With r2SCAN with independent particles and HSE06's gap, we obtain for Ba2TiOF6 in #9 (gap: own, wavelength: 589, thickness: 500) a spread of the absorption onset energy E_onset between polarisations of 0.13 eV, an optical absorption coefficient α at 589 nm of 0.00 per μm, a maximum theoretical power conversion efficiency (PCE) of a solar absorber layer 500 nm thick of 0.0 %, a high-frequency dielectric constant ε_∞ in the independent-particle approximation of 2.67 and an Abbe number of 51.0.
With DFT-r2SCAN, we obtain for CuAl3As2Se2 in #115 a shear modulus G of 37 GPa and a modulus of elasticity of 95 GPa.
Calculations on CaPdIn4 in #63 with DFT-r2SCAN yield an electrical resistivity due to phonon scattering at room temperature in the direction of highest conductivity (r²SCAN plus any spin-orbit coupling correction) of 11.99 μΩ cm.
Calculations on L10 MnAl with DFT-r2SCAN yield a shear modulus G of 83 GPa and a modulus of elasticity of 193 GPa.
Calculations on Mg3Hg2Se5 in #119 with r2SCAN+rVV10 yield a net magnetization of 0.0 μ_B/atom.
Calculations on ScIn2Cl5 in Pnma with r2SCAN+rVV10 (remark: or more) yield an effective electron mass m_n* in the direction of largest mass of 50 m_0.
Calculations on Sr3MgO in Pm-3m with DFT-r2SCAN yield a shear modulus G of 19 GPa and a modulus of elasticity of 48 GPa.
With Boltzmann equation in r2SCAN, with O's mass set to 1, we obtain for RuTa2O7F in Cmmm (temperature: 300, mass of: O, mass: 1.0) (remark: without scattering by spins) a b-direction κ_ph at room temperature from the Peierls–Boltzmann equation at the r²SCAN level, with one element assigned a different atomic mass of 37.96 W/(m·K) and a r²SCAN Boltzmann transport lattice thermal conductivity κ_lat along c at room temperature with an artificial mass for one element of 64.70 W/(m·K).
Calculations on RbNa3Ag8 in #160 with r2SCAN with the coupling to phonons yield a Sommerfeld coefficient γ (r2SCAN, SOC-corrected where applicable) of 10.30 mJ/(mol K²).
Calculations on B1 BaTe with HSEsol yield a net magnetization of 0.0 μ_B/atom.
With r2SCANh, we obtain for AgZn2GaSe4 in #82 a calculated energy gap of 1.6 eV.
Calculations on Mn2VO5 in #15 with r2SCAN+U with the gap of HSE06, with independent particles yield an extinction coefficient κ of the film at a wavelength of 365 nm of 0.37 and a film n at 365 nm of 2.72.
Calculations on Ba3Ge2B6O16 in #2 with DFT-HSE06 yield an aa component of the lattice thermal conductivity tensor at room temperature (phonon Boltzmann equation, DFT-HSE06) of 2.46 W/(m·K), a BTE-calculated LTC along the b axis at room temperature using HSE06 of 1.34 W/(m·K), a κ_L,c (300 K, BTE, HSE06) of 2.62 W/(m·K), a MFP below which phonons contribute 50% of κ_lat at room temperature (HSE06, BTE) of 16.2 nm, an isotropic average of κ_l at room temperature in the absence of isotopic disorder (HSE06 Boltzmann transport calculation) of 2.15 W/(m·K) and a four-phonon scattering fraction for heat-carrying phonons at room temperature (BTE, HSE06) of 19.8 %.
Calculations on HfTi2N2 in #71 with r2SCAN+DMFT at 600 K with no U on the anions, paramagnetic, from the conductivity under 0.5 eV yield a plasma energy ħω_p from σ_1(ω) below 0.5 eV in dynamical mean-field theory of 4.19 eV.
With phonons at Γ and the response to a field (r2SCAN+rVV10), we obtain for MgCdSe2 in Pna21 (temperature: 600, bands: hse06, carriers: electrons, doping: 19) a static permittivity entered in the AMSET transport calculation of 7.9 and an effective energy of the polar optical phonons of 29 meV.
With r2SCAN+rVV10, we obtain for FeTa4S8 in #194 a maximum magnetic moment on an individual atom of 3.18 μ_B, a spontaneous magnetization of 0.17 T, an absolute spin polarisation at the Fermi level of 5 % and an energy of the lowest non-ferromagnetic order relative to the ferromagnetic state of 9 meV per magnetic atom.